{"compound": "α-quartz SiO2", "space_group": "P3221", "system": "Ge on Si's site next to a vacancy of O, charge 0", "method": "r²SCAN", "remark": "such values missed their lab check", "initial-state chemical shift of the oxygen 1s binding energy for one atom 3.3 Å from the centre of the defect, referenced to the perfect lattice [eV]": 0.10, "initial-state chemical shift of the oxygen 1s binding energy for one atom 3.4 Å from the centre of the defect, referenced to the perfect lattice [eV]": -0.07, "initial-state chemical shift of the oxygen 1s binding energy for one atom 3.5 Å from the centre of the defect, referenced to the perfect lattice [eV]": 0.04, "initial-state chemical shift of the oxygen 1s binding energy for one atom 3.7 Å from the centre of the defect, referenced to the perfect lattice [eV]": 0.06}